First-principles data

A defect pair of oxygen at an interstitial site and fluorine at an interstitial site in diamond cubic Si [Fd-3m] (charge 0, spin 1/2, about Cs symmetry, nucleus: Si with 4 Si at 2.33 to 2.36 Å, 5.45 Å from the atom with the most spin) was studied in DD-PBE0 on HSE06 geometries (remark: this charge is never the stable one), where its net spin on the atom (in its Voronoi cell) equals 0.009 electrons.